crystal; space group; case; functional; remark; result
Si-O bond breaking by H₃PO₄ in the water-solvated Si(CH₃)(OH)₂-OH cluster model of a low-permittivity organosilicate; -; 3 further explicit waters, etchant at 1 mol/L, associative path; ωB97M-V/C-PCM//B3LYP-D4; this method missed its lab check; "largest free energy barrier at 25 °C measured from the reactants or any preceding minimum 71.3 kJ/mol; per-bond log10 TST rate (rate in s⁻¹) for 1 M etchant at T = 25 °C 0.3"
aqueous deprotonation step [Ni(C₂H₅O₇P₂)(H₂O)₄]⁻ → [Ni(C₂H₄O₇P₂)(H₂O)₄]²⁻ + H⁺; -; ligand, in any protonation state: 1-hydroxyethane-1,1-diphosphonate; ωB97M-V/SMD//B3LYP-D4 with 12 explicit outer waters; "this method missed its lab check; the method's mean absolute error on like measurements is 1.6 log units"; "acid dissociation constant (pKa) at 25 °C 9.0; standard free energy of reaction (ΔG°_r, 25 °C) 51.4 kJ/mol"
BAs; F-43m; intrinsic stacking fault on (111), with 2×10²⁰ free electrons per cm³; PBEsol on r2SCAN geometries; not checked against measurements; planar fault energy 34.7 mJ/m²
Si(111), with one F on each top Si atom; -; etch step (*Si)3Si• + HCl(g) → (*Si)3SiCl + H(g) (the dangling bond taking Cl from HCl), 1.15 nm² cell; r2SCAN+rVV10; -; product-state length of the new Si-Cl bond 2.06 angstrom
reduced-density amorphous InGaZnO₄ (ρ = 5.53 g cm⁻³); -; Ga atom (bonded to 4 O at 1.83 to 1.87 Å), defect-free, quenched sample 4; LAK on r2SCAN geometries; "such values missed their lab check; a learned potential made the glass"; ⁷¹Ga quadrupolar coupling constant C_Q -5.2 MHz
SiC; F4̄3m, cubic; Bi_Si at the ISF on the (111) plane, charge +1; r2SCAN (VASP); -; "Bader charge on Bi at the site closest to the fault plane 1.4 e; distance from Bi on the site closest to the fault plane to its nearest C neighbor 2.139 angstrom; off-center displacement of Bi at the site closest to the fault plane 0.02 angstrom; bismuth Bader net charge away from the fault (bulk-like site) 1.3 e; smallest bismuth–carbon separation well away from the fault 2.138 angstrom; off-site shift Δr(Bi) at a site remote from the fault 0.00 angstrom"
InGaZnO₄ in the R3m structure with 25% Ge occupancy of the In positions (dopant density 3.1×10²¹ cm⁻³); -; crystal with Ga and Zn in separate layers, periodic array of neutral dopants, at the undoped r2SCAN lattice, no spin-orbit coupling; LAK on r2SCAN geometries; not checked against measurements; electron Fermi energy referenced to the conduction band edge 1.972 eV
Mo₃Al₈; C2/m, monoclinic; aluminum-on-molybdenum-site plus molybdenum monovacancy pair, cell with β = 101°; RPBE; "not checked against measurements; uses lower magnetic states in which it wasn't relaxed"; association energy (positive = bound) for Mo vacancy and Al on Mo's site 0.27 eV
B⁺ formation from B(AsH₃)⁺ via AsH₃ loss in the gas phase; -; -; ωB97M-V//ωB97X-D3(BJ); not checked against measurements; dissociation energy at 0 K 1.80 eV
pristine CoSi₂(111) terminated by a complete Si–Co–Si triple layer; -; "O atom (bonded to C; O-C 1.14 Å) of intact adsorbed CoCp(CO)2, coverage 0.91 per nm²"; RPBE ΔSCF on r2SCAN+rVV10 geometries; "not checked against measurements; partly dissociated, with a bond stretched by over 18%"; core-level O 1s binding-energy shift (relative to O bonded to C in gaseous CoCp(CO)2, after adding the adsorbate-free surface's work function) -0.92 eV
gaseous [B(OSiMe3)3]2; -; -; PBE0-D3(BJ); -; "permanent electric dipole moment 0.30 D; energy of the highest occupied molecular orbital -7.92 eV; computed HOMO-LUMO energy gap 7.55 eV; ZPE 1857.5 kJ/mol; S⦵(298 K) 1232 J/(mol K); harmonic IR peak position of the most intense band 1390 cm-1"
amorphous In-Ga-Zn-O (In:Ga:Zn = 1:1:4); -; "O atom (bonded to 2 In and 2 Zn; 2.83 Å from the defect) at an O vacancy holding one H (charge +1; as H on metal; the missing O was bonded to 1 In and 3 Zn; nearest metals Zn at 1.9 Å, Zn at 1.9 Å, Zn at 1.9 Å, In at 2.4 Å and Zn at 3.4 Å)"; LAK on r2SCAN geometries; "such values missed their lab check; a learned potential made the glass"; ¹⁷O NMR quadrupolar coupling parameter C_Q -3.35 MHz
the gas-phase reaction AlMeCl2(thf) → AlMeCl2 + THF; -; thf: tetrahydrofuran; ωB97M-V//PBE0-D3(BJ); this method missed its lab check; "bond dissociation energy at 298 K (as an enthalpy) 133.5 kJ/mol; reaction Gibbs free energy at 298 K and 1 bar 82 kJ/mol; reaction Gibbs free energy at 500 K and 1 bar 47 kJ/mol; reaction Gibbs free energy at 700 K and 1 bar 12 kJ/mol"
an O vacancy in amorphous In-Ga-Zn oxide (In:Ga:Zn = 4:1:1); -; 174-atom sample no. 3; DD-PBE0; "a learned potential made the glass; not checked against measurements"; energy separation E_C − E_T for the +2/0 transition between the lowest-energy sites of the two charge states 0.02 eV
Pca2₁ ZrO₂ with 12.5% Lu on cation sites, compensated by vacancies on 3.12% of O sites; -; stress-free, one quasi-random Zr28Lu4O62 cell, uniform polarization reversal through the tetragonal structure; r2SCAN+rVV10; -; "mean anion travel with respect to the cation sublattice 0.409 angstrom; effective charge per anion over the polarisation reversal path -2.00 e"
alpha-Al₂O₃; -; B_Al center, with the pure elements as reservoirs; r2SCAN with HSE06 band edges; not checked against measurements; "formation energy with the Fermi level at midgap 3.66 eV; q minimizing the formation energy E_f(q) at E_F = E_g/2 above the VBM 0.00 e"
*BH₃ + *F → *BH₂ + *HF on Mo(321); -; -; harmonic transition-state theory on optB88-vdW//rev-vdW-DF2; the same calculation in rev-vdW-DF2 missed its lab check on barriers; "log10 of the forward rate constant in site⁻¹ s⁻¹ at 200 °C and unit coverages -5.3; log10 of the forward rate constant in site⁻¹ s⁻¹ at 300 °C and unit coverages -2.0; log10 of the forward rate constant in site⁻¹ s⁻¹ at 400 °C and unit coverages 0.3; log10 of the reverse rate constant in s⁻¹ at 300 °C, per site at unit coverages 10.8"
gas-phase reaction Si(iPr)4 → Si(iPr)3 + iPr; -; -; ωB97M-V//PBE0-D3(BJ); -; "bond dissociation energy at 298 K (as an enthalpy) 352.3 kJ/mol; reaction Gibbs free energy at 298 K and 1 bar 284 kJ/mol; reaction Gibbs free energy at 500 K and 1 bar 238 kJ/mol; reaction Gibbs free energy at 700 K and 1 bar 193 kJ/mol"
Mn_W–V_S complex in free-standing monolayer 2H-WS₂; -; -; dielectric-dependent range-separated hybrid r2SCAN; -; "stable defect charge q (E_F = midgap) 0.00 e; most positive thermodynamically stable charge 1 e; most negative thermodynamically stable charge -1 e"
atomistic model 3 of SiO₂ on the (001) surface of silicon; -; "Si atom (bonded to 4 Si at 2.35 to 2.48 Å; 2.2 Å from the defect's centre; 7.6 Å into the Si from the interface) at a Si vacancy (charge -1; spin moment 1 μB; 8.8 Å into the Si from the interface) in a stack"; HSE06 ΔSCF; "atoms' shifts narrowly missed their lab check; one small model of the interface; the mean of any spin-split line; atoms move off their sites; the frozen core made Si's shifts 12% too large in test molecules"; Si 2p chemical shift relative to the same atom in the absence of the defect -0.47 eV
gaseous SiHFBr2; -; name: dibromofluorosilane; binary-encounter-Bethe (BEB) theory on Hartree-Fock orbitals with an ωB97M-V threshold; not checked against measurements; "Maxwellian electron-impact ionization rate coefficient at T_e = 2 eV 2e-16 m³/s; Maxwellian electron-impact ionization rate coefficient at T_e = 3 eV 1.9e-15 m³/s; Maxwellian electron-impact ionization rate coefficient at T_e = 5 eV 1.4e-14 m³/s; Maxwellian electron-impact ionization rate coefficient at T_e = 10 eV 7.7e-14 m³/s"
bare wurtzite ZnO(10-10); -; ordered monolayer of the phosphonic acid C8H19O3P (R-PO(OH)2 → RPO3H* + H*, R = octyl, H* on a surface anion), 2.98 molecules per nm², 1 per cell; optB88-vdW on rev-vdW-DF2 geometries; not checked against measurements; grafting energy per molecule from the vapour onto the ungrafted surface (favourable when negative) -4.16 eV
clean (111) facet of Cu; -; "reaction Hhfac → hfac* + H* (by O-H scission; Hhfac = hexafluoroacetylacetone (enol)), 0.88 nm² cell"; RPBE//r2SCAN+rVV10; r2SCAN+rVV10 missed its lab check on barriers; "activation barrier from the adsorbed state -0.19 eV; transition-state energy referenced to the reactants at infinite separation 1.67 eV"
amorphous In-Ga-Zn oxide (In:Ga:Zn = 2:1:2); -; O atom (bonded to 2 In and 2 Zn at 1.93 to 2.22 Å), defect-free, quenched sample 3; r²SCAN; "such values missed their lab check; a learned potential made the glass"; "¹⁷O NMR quadrupolar coupling parameter C_Q -1.45 MHz; η_Q 0.59"
gaseous Mn(CO)5⁻; -; anion of: pentacarbonylmanganese; ωB97M-V//ωB97X-D3(BJ); -; spin multiplicity of the ground state 1
the reaction CH3CH2CHC* → CH3CHCHC* + H* on Al/Ni-terminated NiAl(110); -; -; optB88-vdW//rev-vdW-DF2; the same calculation in rev-vdW-DF2 missed its lab check; reaction barrier measured from the adsorbed reactant 1.15 eV
Rh(CH₃C(O)CHC(CH₂)O)(C₂H₄)₂ adsorbate on the Rh(211) slab; -; -; rev-vdW-DF2; -; "carbon–hydrogen bond length in the adsorbate 1.16 angstrom; rhodium–oxygen bond length in the adsorbate 2.18 angstrom; carbon–oxygen bond length in the adsorbate 1.31 angstrom"
zinc-blende SiGe; F4̄3m, cubic; Oᵢ–Hᵢ complex, an ordered alloy, charge 0, spin 1/2, about Cs symmetry, nucleus: Si with 4 Ge at 2.38 to 2.40 Å, 2.38 Å from the atom with the most spin; PBEsol on HSE06 geometries; "this charge is never the stable one; the isotropic part lacks core polarization"; "Si-29 contact hyperfine constant -22.0 MHz; b(²⁹Si) (A∥ = a + 2b) -3.03 MHz"
perfect crystal of CsCl-type IrAl; -; pulled normal to (111) at 0 K with the lateral lattice held and no shear, in its smallest cell, which allows no slip, tension positive; RPBE; -; "σ_n at ε = 0% 0.1 GPa; σ_n at ε = 3% 9.8 GPa; σ_n at ε = 6% 16.8 GPa; σ_n at ε = 9% 21.6 GPa; σ_n at ε = 12% 25.1 GPa; σ_n at ε = 15% 27.5 GPa"
self-trapped holes (a peroxide at charge +2) in amorphous Ga2O3; -; on atoms within a few Å of an O site at the top of the valence band, originally bonded to Ga at 1.78 Å, Ga at 1.78 Å, Fermi level at the conduction band minimum, against the perfect film; r²SCAN; "a learned potential made the glass; not checked against measurements, and a related check on crystals missed; a single hole may be bound too weakly; one site in one model"; defect formation energy, q = +1 2.48 eV
gas-phase dissociation Te(OH)(OEt) → Te(OH) + OEt; -; -; CCSD(T)//ωB97X-D3(BJ); "not checked against measurements; a structure keeps a stray imaginary mode"; bond dissociation energy D_0 2.46 eV
aqueous cleavage of the Si-B bond of Si(OH)3-BH3⁻ (a cluster model of boron-doped silicon) by water; -; 3 further explicit waters, in pure water, direct path with no adduct; PBE0-D3(BJ)/SMD//B3LYP-D4; this method missed its lab check; "free energy of the pre-reaction complex with respect to the isolated reactants at 25 °C 9.5 kJ/mol; Gibbs energy of the first transition state relative to the separated reactants (2 H transfers, 25 °C) 124.5 kJ/mol; Gibbs energy at 25 °C of intermediate 1 (bond not yet cleaved) with respect to the infinitely separated reactants 60.9 kJ/mol; Gibbs free energy change from the isolated reactants to the second transition state (involving 2 H transfers) at 25 °C 59.6 kJ/mol; Gibbs energy of the second intermediate relative to the separated reactants (with the bond whole, 25 °C) 31.3 kJ/mol; Gibbs energy of the third transition state relative to the separated reactants (Si-O forms, Si-B breaks and 3 H transfers, 25 °C) 69.3 kJ/mol"